DFT results

HSE06 hybrid DFT predicts that Ca2V2O7 [C2/m, #12] has a mean distance from Ca to its 6 nearest neighbours of 2.372 Å.

r2SCAN meta-GGA predicts that CaRuPb2O6 [P21/c, #14] has a mean distance from Ca to its 6 nearest neighbours of 2.326 Å.

HSE06 hybrid DFT predicts that SrCa5O6 [C2/m, #12] has a mean distance from Ca to its 6 nearest neighbours of 2.424 Å.

HSE06 hybrid DFT predicts that SrCaMg4O6 [C2, #5] has a mean distance from Ca to its 6 nearest neighbours of 2.329 Å and a mean distance from Mg to its 6 nearest neighbours of 2.217 Å.